InGa2Al3As6 (Cm), (010) surface, 18.3 Å film | HSE06@PBE | electron affinity: 3.99 eV
HgCd2S2Se (P3m1), (11-20) surface, 6.4 Å film | DFT-LDA | electron affinity: 4.74 eV
(0 1 0) AlGaO3 surface (#9), 11.2 Å film | DFT (PBEsol) | electron affinity: 4.13 eV
(0 1 0) HfO4Zr surface (#59), 5.4 Å film | PBE0@PBE | electron affinity: 1.16 eV
(1 1 0) zinc-blende AlP surface (#216), 5.8 Å film | HSE06@PBE | electron affinity: 4.94 eV
Bi4S7Sb2Te2, freestanding sheet | DFT (PBEsol) | electron affinity: 5.06 eV
(0 1 0) monoclinic O2Zr surface (#14), 7.9 Å film | DFT (PBE) | electron affinity: 1.68 eV; vs lab value: O2Zr (phase not stated): electron affinity 2.5 eV
GaVS4 (Cmcm), (110) surface, 16.9 Å film | HSE06 hybrid DFT | electron affinity: 3.43 eV